formula; space group; system; method; remark; result
HfN; Fm-3m; interstitial H, most stable site, H next to 4 Hf and 4 N, H taken from H2 gas; r2SCAN; not checked against measurements; "E_sol (no ZPE) 1.41 eV; ZPE-corrected solution energy 1.55 eV"
free pair of neutral potassium and lutetium atoms; -; lowest-energy electronic state found; scalar-relativistic r2SCAN; -; "energy gap between the two lowest electronic configurations found at 1.3 Å 0.29 eV; energy gap between the two lowest electronic configurations found at 1.4 Å 0.01 eV; energy gap between the two lowest electronic configurations found at 1.5 Å 0.02 eV; energy gap between the two lowest electronic configurations found at 1.6 Å 0.03 eV; energy gap between the two lowest electronic configurations found at 1.8 Å 0.09 eV; energy gap between the two lowest electronic configurations found at 2 Å 0.33 eV"
amorphous indium gallium zinc oxide with an atomic ratio of In:Ga:Zn = 2:1:1; -; O atom (bonded to 1 In and 2 Zn at 1.88 to 2.09 Å), sample 3, generated by quenching, no defect introduced; r2SCAN; "such values missed their lab check; a learned potential made the glass"; "¹⁷O quadrupole coupling C_Q (eQV_zz/h) 4.09 MHz; EFG asymmetry parameter η 0.70"
threefold-coordinated Si atom bonded to two Si and one O, close to the interface of HfO₂/SiO₂ on Si(001); -; 0.6 Å into the Si from interface 1, the upper (001) face of Si against SiO2, total charge 0, reaction: Si-H + H′2 → Si-H′ + HH′; RPBE; "one path at one site in one model; the same calculation in HSE06 missed its lab check"; energy of reaction (final minus initial state) -0.52 eV
indium gallium oxide (amorphous, 1 In per 1 Ga); -; "Ga atom (with a share of the trapped electrons; neighbours O at 1.84, 1.91 and 1.92 Å; nearest metal In at 2.62 Å; 1.52 Å from the defect) at an O vacancy (charge 0; the missing O was bonded to 2 In and 1 Ga; nearest metals Ga at 1.5 Å, In at 1.7 Å, In at 2.7 Å, Ga at 3.1 Å and Ga at 3.2 Å)"; r2SCAN; "not checked against measurements; a learned potential made the glass; with the core hole its sign may differ"; "initial-state contribution to the Ga 1s binding energy shift from the average over Ga atoms in the defect-free film 0.24 eV; Ga 1s binding energy shift without final-state effects, relative to the same atom in the absence of the defect 0.21 eV"
a-Si₂N₂O with NH₂, OH and NH surface densities of 1.7, 3.4 and 3.4 nm⁻²; -; PCl3 adsorbed, supercell area of 1.18 nm²; transition-state theory on HSE06-D3(BJ)//r2SCAN+rVV10; "not checked against measurements; one patch of a glass that a learned potential made; the slab has a lower form"; "kB T² d ln k_des/dT for molecular desorption at 250 °C 0.53 eV; log10 k_des (k_des in s⁻¹) for desorption of the intact molecule at 150 °C 9.8; log10 k_des (k_des in s⁻¹) for desorption of the intact molecule at 250 °C 11.0; log10 k_des (k_des in s⁻¹) for desorption of the intact molecule at 350 °C 11.8; log10 k_des (k_des in s⁻¹) for desorption of the intact molecule at 450 °C 12.4"
Al-terminated Al₃Ta(110) slab with C substituted at one Al site 4.0 Å below the surface; -; C moves off-site on relaxation; BEEF-vdW on rescaled rev-vdW-DF2 geometries; the same calculation in rev-vdW-DF2 missed its lab check on pure metals; energy cost of replacing one aluminum atom by carbon, relative to gaseous CH₄ less 2 H₂ and to solid aluminum 3.37 eV
hydroxyl-covered monoclinic ZrO₂(1̄11) with a bridging OH density of 4.5 × 10¹⁴ cm⁻²; -; "O atom (bonded to H and C, and to Zr of the surface; donating an H bond to O) of intact adsorbed hexafluoroacetylacetone (enol), coverage 0.75 × 10¹⁴ cm⁻²"; HSE06 ΔSCF on r2SCAN+rVV10 geometries; "its lab check passed, but had no case like this; at best metastable, as a reacted form is lower; a bond of the surface opens"; "oxygen 1s ionisation energy referred to the adsorbate-free surface's vacuum level after calibration against a single measured line 538.08 eV; XPS chemical shift of O 1s from the substrate component 3.44 eV"